First-principles data

CaSe [Fm-3m] | DFT-LDA | orientationally averaged electronic relative permittivity εr,∞: 6.028 | static refractive index n(0) averaged over directions: 2.455 | ne − no: 0.000; vs experiment: electronic permittivity 5.04 (rock-salt), refractive index 2.274 (B1, at 589 nm)
Mg4S3Te [Pm] | PET-MAD-S 1.6 (machine-learned potential) | average volume per atom: 25.1 Å³ per atom
GeC [P63/mmc], at 1 GPa | rev-vdW-DF2 | average volume per atom: 15.6 Å³ per atom
WMo [Cmmm], -2% biaxial strain in the (001) plane | GGA-PBE | lattice parameter a: 3.109 Å | b-axis lattice constant: 4.402 Å | c lattice constant: 13.70 Å | density: 14.87 g cm⁻³ | mean NN distance: 2.695 Å | shortest bond length from Mo to its first coordination sphere: 2.695 Å